Mn2FeCo2IrAl2 (P-4m2) by r2SCAN => bare Drude plasma energy 2.53 eV, position of the lowest plasmon resonance 18.46 eV, solar absorptivity of the opaque material 48 %, T<sub>vis</sub> of a 10 nm film 22 %, hyperbolic window width 0.00 eV, mean ε2 over 800–2500 nm (interband only, no Drude term) 27
orthorhombic Ru<sub>5</sub>Pt (Amm2) by r2SCAN => ħω_p 6.07 eV, Fermi velocity v<sub>F</sub> (rms) 5.16 ×10⁵ m/s, product of electrical resistivity ρ and carrier mean free path λ 7.41 ×10⁻¹⁶ Ω m², minimum unscreened plasma frequency 4.80 eV, Drude plasma energy (maximum over directions) 7.19 eV, best-axis ρλ 5.50 ×10⁻¹⁶ Ω m²